Computed values

Calculations on Ir$_{3}$Rh in contact with ZrO$_{2}$ with r2SCAN (remark: a learned potential made the glass) yield a Φ$_{m}$,vac (separated metal slab) of 4.90 eV and an unrelaxed work of separation of 1.89 J/m^2.